First-principles data

1. Al3GaP4S12Se4 (No. 1): r2SCAN meta-GGA lattice constant a 8.027 Å, lattice constant b 8.849 Å, lattice constant c 9.925 Å, density 2.841 g/cm³, mean distance to the nearest neighbour 2.115 Å